DFT results

crystal; symmetry; method; remark; energy of mixing from CaTiO3 and CaSnO3 in the I4/mcm structure [meV/atom]
Ca₂TiSnO₆; #87; PBEsol+U; doubtful: it includes the strain energy of another functional's geometry; 4.426